Computed values

the gas-phase reaction TaI2 → TaI + I was studied in a collision-limit estimate on ωB97M-V//PBE0-D3(BJ) (remark: not checked against measurements; a ground state's spin is unsure; spin-orbit coupling is treated only roughly), where its log10 of the upper-bound first-order rate constant (s⁻¹) in the high-pressure limit at 200 °C equals -24.0, its log10 of the upper-bound first-order rate constant (s⁻¹) in the high-pressure limit at 300 °C equals -17.0 and its log10 of the upper-bound first-order rate constant (s⁻¹) in the high-pressure limit at 400 °C equals -12.0.
Within rev-vdW-DF2, substitutional Ta at a lattice site 2.2 Å below the stepped Ir(211) surface is found to have a Ta height above the topmost atoms of the clean surface of -2.16 angstrom, a Ta offset from the lattice site of 0.09 angstrom, a r(Ta–nearest Ir) of 2.60 angstrom, an atoms-in-molecules (AIM) charge of tantalum of 1.59 e and a largest atomic displacement in the host lattice of 0.05 angstrom.